Calculated properties

1. Nb<sub>5</sub>Si<sub>3</sub> (I4/mcm): r2SCAN, from the Fermi surface average Drude plasma frequency 3.64 eV
2. LiNb<sub>2</sub>O<sub>4</sub> (Pmma): r2SCAN, from the Fermi surface average Drude plasma frequency 1.92 eV
3. YCCl (C2/m): r2SCAN+rVV10, from the Fermi surface average Drude plasma frequency 3.92 eV
4. Pd<sub>4</sub>S (P-42<sub>1</sub>c): r2SCAN+rVV10, from the Fermi surface average Drude plasma frequency 2.64 eV
5. Th<sub>5</sub>Si<sub>3</sub> (P6<sub>3</sub>/mcm): r2SCAN, from the Fermi surface average Drude plasma frequency 2.82 eV
6. ScMo<sub>2</sub>B<sub>4</sub> (Immm): r2SCAN, from the Fermi surface average Drude plasma frequency 4.44 eV
7. ordered Ta<sub>0.5</sub>Nb<sub>0.5</sub>B<sub>2</sub> (Immm): r2SCAN, from the Fermi surface average Drude plasma frequency 8.24 eV
8. Ca<sub>3</sub>Rh<sub>4</sub>Ge<sub>4</sub> (I-43m): r2SCAN, from the Fermi surface average Drude plasma frequency 2.60 eV
9. TiFe<sub>3</sub> (Fm-3m): r2SCAN, from the Fermi surface average Drude plasma frequency 4.72 eV
10. RbGa<sub>3</sub>Ge<sub>3</sub>Te<sub>2</sub> (Amm2): r2SCAN, from the Fermi surface average Drude plasma frequency 3.01 eV
11. Sc3Ru3GeAs2 (P-62m): r2SCAN, from the Fermi surface average Drude plasma frequency 3.69 eV
12. Sr3Nb2O7 (I4/mmm): r2SCAN+rVV10, from the Fermi surface average Drude plasma frequency 3.51 eV
13. Ta<sub>2</sub>NbO<sub>3</sub> (P4/mmm): r2SCAN, from the Fermi surface average Drude plasma frequency 5.28 eV
14. Li<sub>5</sub>Pt<sub>4</sub> (P-3m1): PBEsol, from the Fermi surface average Drude plasma frequency 6.39 eV
15. PdPt<sub>2</sub>In<sub>3</sub> (Cmmm): r2SCAN+rVV10, from the Fermi surface average Drude plasma frequency 5.76 eV